Calculated properties

Within r2SCAN+rVV10//rev-vdW-DF2, the reaction BO* → B* + O* on Rh(211) (remark: not checked against measurements; the slab's lower magnetic state isn't used) is found to have a reaction energy relative to isolated adsorbed species, without coadsorbate interactions of 0.83 eV. Within optB88-vdW//rev-vdW-DF2, the elementary step CH3C(O)CC(CH3)O* + * → CH3C(C)O* + CH3CO* on Ir(111) (remark: not checked against measurements) is found to have a reaction energy relative to isolated adsorbed species, without coadsorbate interactions of -0.17 eV. Within optB88-vdW//r2SCAN+rVV10, the reaction [C5H14NSi]* + Hf(NEtMe)4 → NEtMe* + [C5H14NSi]Hf(NEtMe)3* (Hf(NEtMe)4 = tetrakis(ethylmethylamido)hafnium) at a full inhibitor layer of (dimethylamino)trimethylsilane (bound by SiMe3(NMe2) → SiC5H14N* + ½ H2; 1.9 per nm²) on bare ruthenium(0001) (supercell area of 1.57 nm²) (remark: not checked against measurements) is found to have a reaction energy from the separated reactants to the adsorbed products of -0.07 eV. the reaction CH3C(CH)NC(CH3)(O)O* → CH3C(CH)N* + CH3C(O)O* on Cu(111) was studied in rev-vdW-DF2 (remark: not checked against measurements), where its reaction energy relative to isolated adsorbed species, without coadsorbate interactions equals -0.70 eV. The reaction MeSH → CH3S* + H* (by C-H scission; MeSH = methanethiol) on bare molybdenum(110) (supercell area of 1.12 nm²) was studied in optB88-vdW//r2SCAN+rVV10 (remark: not checked against measurements), where its energy of the adsorbed products relative to the separated reactants, with surface annealing equals -1.91 eV. the reaction SiHCH3* → SiCH3* + H* on Ni-terminated δ-Ni2Si(100) (axes b < a < c) was studied in rev-vdW-DF2 (remark: not checked against measurements), where its reaction energy relative to isolated adsorbed species, without coadsorbate interactions equals 0.05 eV. CH3NHCH2(a) → CH3NHCH(a) + H(a) on the Ni(111) facet was studied in r2SCAN+rVV10//rev-vdW-DF2 (remark: not checked against measurements), where its reaction energy relative to isolated adsorbed species, without coadsorbate interactions equals 0.00 eV. Within RPBE//rev-vdW-DF2, the reaction Al(CH3)I2* → Al(CH3)I* + I* on Al-terminated θ-CuAl2(001) (remark: this method puts whole depositions too far uphill) is found to have a reaction energy relative to isolated adsorbed species, without coadsorbate interactions of 0.06 eV. The reaction O-H* + MoCl5 → O-MoCl4* + HCl at a full inhibitor layer of (3-aminopropyl)triethoxysilane (bound by APTES + H* → SiC7H18NO2* + C2H6O; 1.4 per nm²), less one molecule per cell, on amorphous SiO2 surface bearing 4.1 OH groups per nm² (supercell area of 1.45 nm²) was studied in r2SCAN+rVV10 (remark: not checked against measurements; one patch of a glass that a learned potential made; the slab has a lower form), where its reaction energy from the separated reactants to the adsorbed products equals -0.61 eV. The reaction SiH3* → SiH2* + H* (decomposition of an adsorbed fragment; the group's H moves to a surface Si atom that is three or more bonds from its site, and its Si atom bonds to a surface Ge atom that is two bonds from its site) at the two atoms of one dimer (Si-SiH3 and Si-H) on otherwise uncovered Si0.5Ge0.5(001)-2×1, commensurate with the silicon lattice at −2.0% strain (surface supercell of 2.36 nm²) was studied in HSE06-D3(BJ)//r2SCAN+rVV10 (remark: not checked against measurements; a state with two lone dangling bonds may have a lower, spin-polarized form; one random arrangement of the alloy; the reference surface relaxed to a lower form), where its reaction energy ΔE equals -0.14 eV. The reaction Si-H + HF → Si-F + H2 of one molecule with one Si-H bond in hydrogenated amorphous silicon carbonitride (SiCN:H) with 21% H (modelled as Si46N32C26H28) (at one 1.49 Å bond picked as typical, with the attacked Si bonded to H at 1.49, N at 1.80, C at 1.88 and C at 1.96 Å, and the leaving H to 1 Si) was studied in r2SCAN+rVV10 (remark: this method missed its lab check on reaction energies; the glass is a bond-switching model; this glass's gap and easiest reactions may be those of defects), where its ΔE_rxn (vs. free molecule + empty glass, by-product removed to the gas phase, negative = favourable) equals -1.54 eV. The reaction SiH2(g) + H* → SiH3* (insertion in a surface bond) at a surface Si atom on H-covered Si(001)-2×1, strained by −1.5% in its plane (surface supercell of 2.29 nm²) was studied in rev-vdW-DF2//r2SCAN+rVV10 (remark: not checked against measurements; a structure isn't fully relaxed), where its reaction energy relative to the separated reactants equals -2.75 eV. The reaction O-H* + Ru(EtCp)2 → O-Ru(EtCp)* + EtCpH (Ru(EtCp)2 = bis(ethylcyclopentadienyl)ruthenium) at a full inhibitor layer of butanethiol (bound by BuSH + OH* → C4H9S* + H2O; 3.3 per nm²) on amorphous HfO2 with 6.7 OH per nm² (1.19 nm² cell) was studied in ωB97M-V//r2SCAN+rVV10 (remark: not checked against measurements; one patch of a glass that a learned potential made; the separated products may be too high), where its net reaction energy with reactants and products at infinite separation equals 1.05 eV. The reaction NH2* + EtOH → OEt* + NH3 (EtOH = ethanol) on AlN(0001) fully covered by NH2 and NH3 in a 3:1 ratio, one per top Al site (supercell area of 1.00 nm²) was studied in optB88-vdW//r2SCAN+rVV10 (remark: not checked against measurements; the polar slab has an unscreened field), where its net reaction energy with reactants and products at infinite separation equals -0.64 eV. CHCHN(ads) → CCHN(ads) + H(ads) on NiAl(110) with mixed Al/Ni termination was studied in r2SCAN+rVV10//rev-vdW-DF2 (remark: not checked against measurements), where its reaction energy relative to isolated adsorbed species, without coadsorbate interactions equals 0.45 eV. Within optB88-vdW//r2SCAN+rVV10, the reaction pyrrole → C4H4N* + H* (by C-H scission, on the surface's metal atoms) on bare (100) face of TiN (supercell area of 1.16 nm²) (remark: not checked against measurements) is found to have a reaction energy from the separated reactants to the adsorbed products of 0.05 eV. SiH2CH2CHCH2* → CH2CHCH2* + SiH2* on Si-terminated IrSi(011) (b < a < c) was studied in r2SCAN+rVV10//rev-vdW-DF2 (remark: not checked against measurements), where its reaction energy relative to isolated adsorbed species, without coadsorbate interactions equals -0.09 eV. Mo(NH3)F5_ads → MoF5_ads + NH3_ads on Mo2N(001) (β phase, Mo/N surface termination) was studied in optB88-vdW//rev-vdW-DF2 (remark: this method puts whole depositions too far uphill; the program warned about an electronic state), where its reaction energy relative to isolated adsorbed species, without coadsorbate interactions equals -1.47 eV.